Compound, Symmetry, Theory, Density of states within about 0.4 eV of the Fermi energy [states/eV per atom]
Pb2SiGe2C, P3m1, r2SCAN+rVV10, 0.163